- PtRuNi<sub>2</sub>Al<sub>4</sub> in Amm2: MACE-MPA-0 (machine-learned potential) (remark: without LO-TO splitting) highest Γ-point phonon frequency 382 cm⁻¹
- Li<sub>3</sub>SbTe<sub>4</sub> in Cmmm: PET-MAD-S 1.6 (machine-learned potential) (remark: without LO-TO splitting) highest Γ-point phonon frequency 267 cm⁻¹
- Sr4Al5La in P4/mmm: MACE-MPA-0 (machine-learned potential) (remark: without LO-TO splitting) highest Γ-point phonon frequency 183 cm⁻¹
- Ag<sub>8</sub>Al in I4/mmm: GFN1-xTB (tight binding) (remark: without LO-TO splitting) highest Γ-point phonon frequency 164 cm⁻¹
- Cs<sub>2</sub>SrClI<sub>3</sub> in Immm: PBEsol (remark: without LO-TO splitting) highest Γ-point phonon frequency 246 cm⁻¹
- YbAu2 in P6/mmm: PBEsol (remark: without LO-TO splitting) highest Γ-point phonon frequency 146 cm⁻¹
- GaHfZr<sub>2</sub>N<sub>4</sub> in P2/m: PBEsol (remark: without LO-TO splitting) highest Γ-point phonon frequency 583 cm⁻¹
- HfZr<sub>5</sub>N<sub>6</sub> in P-62m: SevenNet-0 (machine-learned potential) (remark: without LO-TO splitting) highest Γ-point phonon frequency 557 cm⁻¹